Calculated properties

GGA-PBEsol predicts that Ag4Ge2S4TeSe [Cm] has a GH of 15.84 GPa, a modulus of elasticity (Hill average) of 43.60 GPa, a highest phonon frequency at q = 0 for the cell used in the calculation of 393.5 cm-1, a mixing energy relative to Ag₂GeS₂Se and Ag₂GeS₂Te in the Cmc21 structure of 3.142 meV/atom, a ν (Hill average) of 0.376 and a vL (polycrystal) of 3.857 km/s.